beta-Ti₃Au by SCAN => DOS near EF (about ±0.2 eV) 0.866 states/eV per atom
monoclinic ordered Zn₀.₅Cd₀.₅WO₄ [P2, no. 3], +1.6% [100] uniaxial strain by HSE06@PBE => theoretical minimum direct energy gap 4.814 eV
tetragonal Nb₄N₅ [I4/m, no. 87] by DFT-LDA => theoretical energy band gap 0.00 eV
rhombohedral ordered Ge₀.₇₅Si₀.₂₅ [R3̄m, no. 166], under biaxial strain of +0.5% in the (0001) plane by GFN1-xTB (tight binding) => min. optical phonon freq. at Γ (imag. as negative) 46.04 1/cm
cubic perovskite RbMgF₃ by GW (G₀W₀@PBE) => theoretical minimum direct energy gap 11.47 eV
B-Nb₂O₅, -0.5% [100] uniaxial strain by DFT (PBEsol) => hole effective mass (harmonic mean over directions) 3.521 mₑ, energy difference ΔE with respect to the unstrained lattice 0.227 meV/atom, uniaxial stress (tension positive) -1.129 GPa
monoclinic W₂MoSi₆ [C2/m, no. 12] by DFT (PBEsol) => lattice parameter along the a axis 8.451 Å, length of lattice vector b 3.198 Å, c lattice constant 9.606 Å, density ρ 8.737 g/cc, average nearest-neighbor distance ⟨dNN⟩ 2.592 Å, conventional unit-cell parameter β 112.3 deg
orthorhombic Ga₂BP₃ [Imm2, no. 44], under biaxial strain of -1.5% in the (001) plane by DFT (PBEsol) => electron effective mass m* 0.29 mₑ